PET-OMat, harmonic, on a structure that the potential relaxed and DFT didn't gives orthorhombic Hf2Ni3V5 (space group Pmma, no. 51) a wavenumber of the lowest-lying q = 0 optical phonon computed with an ML potential (negative for an unstable mode) of 25 cm^-1, a highest Γ-point phonon frequency without LO-TO splitting (machine-learning potential) of 275 cm^-1, a lowest vibrational wavenumber among modes that double the unit cell (machine-learned force field, negative when imaginary) of -113 cm^-1, a most negative phonon frequency (MLIP, 0 if no imaginary modes) of -113 cm^-1 and a highest phonon frequency from a machine-learned interatomic potential of 281 cm^-1.

DFT (r2SCAN) predicts that the (101) tetragonal H4SiY3 surface (space group P4/mmm, no. 123) has a WF of 3.0 eV.